Computed values

gaseous Si(NC4H8), name: (pyrrolidino)silicon by ωB97M-V//ωB97X-D3(BJ) (remark: not checked against measurements) => IE_v 6.20 eV, adiabatic ionization energy 6.09 eV
gaseous Mo(CO)5(PMe3), name: pentacarbonyl(trimethylphosphine)molybdenum by B2GP-PLYP-D3(BJ)//ωB97X-D3(BJ) (remark: not checked against measurements) => IE_v 7.88 eV, adiabatic ionization energy 7.63 eV
gaseous ReO(OMe), name: methoxooxorhenium by B2GP-PLYP-D3(BJ)//ωB97X-D3(BJ) (remark: not checked against measurements) => IE_v 8.10 eV, adiabatic ionization energy 8.00 eV, vertical electron affinity 1.41 eV, adiabatic EA 1.64 eV, vertical detachment energy of the anion 1.83 eV
gaseous YS, name: yttrium monosulfide by B2GP-PLYP-D3(BJ)//ωB97X-D3(BJ) (remark: not checked against measurements) => IE_v 6.33 eV, adiabatic ionization energy 6.34 eV, vertical electron affinity 1.52 eV, adiabatic EA 1.59 eV, vertical detachment energy of the anion 1.60 eV
gaseous Si(O)MeF, name: fluoro(methyl)oxosilicon by ωB97M-V//ωB97X-D3(BJ) (remark: not checked against measurements) => IE_v 10.96 eV, adiabatic ionization energy 10.41 eV, adiabatic EA 0.69 eV, vertical detachment energy of the anion 1.74 eV
gaseous GaMeCl, name: chloro(methyl)gallium by PBE0-D3(BJ)//ωB97X-D3(BJ) (remark: not checked against measurements) => IE_v 8.11 eV, adiabatic ionization energy 6.99 eV, vertical electron affinity 1.29 eV, adiabatic EA 1.78 eV, vertical detachment energy of the anion 2.15 eV
gaseous BFCl2, name: dichlorofluoroborane by ωB97M-V//ωB97X-D3(BJ) => IE_v 12.12 eV, adiabatic ionization energy 11.72 eV
gaseous Ru(C6H6)(cod), name: (benzene)(1,5-cyclooctadiene)ruthenium by ωB97M-V//ωB97X-D3(BJ) (remark: not checked against measurements) => IE_v 6.72 eV, adiabatic ionization energy 6.06 eV
gaseous RuF3Cl, name: chlorotrifluororuthenium by PBE0-D3(BJ)//ωB97X-D3(BJ) (remark: not checked against measurements; a ground state's spin is unsure) => IE_v 11.79 eV, adiabatic ionization energy 10.83 eV, vertical electron affinity 3.90 eV, adiabatic EA 4.34 eV
gaseous Si(iPr)Cl2, name: dichloro(isopropyl)silicon by r2SCAN-D4//ωB97X-D3(BJ) (remark: not checked against measurements) => IE_v 8.16 eV, adiabatic ionization energy 7.18 eV, vertical electron affinity 1.12 eV, vertical detachment energy of the anion 2.69 eV
gaseous Rh(SiH3)(CO), name: carbonyl(silyl)rhodium by ωB97M-V//ωB97X-D3(BJ) (remark: not checked against measurements) => IE_v 8.06 eV, adiabatic ionization energy 7.61 eV, vertical electron affinity 0.57 eV, adiabatic EA 1.46 eV, vertical detachment energy of the anion 2.74 eV
gaseous SnCl3(dmae), name: trichloro(2-dimethylaminoethoxo)tin by ωB97M-V//ωB97X-D3(BJ) (remark: not checked against measurements) => IE_v 10.21 eV, first adiabatic ionization energy (cation relaxes to a rearranged structure) 8.26 eV, vertical electron affinity 0.33 eV, adiabatic EA 1.78 eV, vertical detachment energy of the anion 3.08 eV
gaseous TaFCl3, name: trichlorofluorotantalum by ωB97M-V//ωB97X-D3(BJ) (remark: not checked against measurements) => IE_v 8.02 eV, adiabatic ionization energy 7.33 eV, vertical electron affinity 1.28 eV
gaseous AlMe2Et, name: ethyldimethylaluminium by CCSD(T)//ωB97X-D3(BJ) => IE_v 9.38 eV, adiabatic ionization energy 8.44 eV
gaseous SiF3(OtBu), name: (tert-butoxy)trifluorosilane by r2SCAN-D4//ωB97X-D3(BJ) (remark: not checked against measurements) => IE_v 10.71 eV, adiabatic ionization energy 9.81 eV, adiabatic electron affinity EA_ad (anion fragments into a weakly bound complex) 0.40 eV, E(neutral) − E(anion) at the optimised anion geometry (weakly bound fragments) 3.33 eV
gaseous ZnH(hmds), name: (bis(trimethylsilyl)amido)hydridozinc by B2GP-PLYP-D3(BJ)//ωB97X-D3(BJ) (remark: not checked against measurements) => IE_v 8.58 eV, adiabatic ionization energy 8.11 eV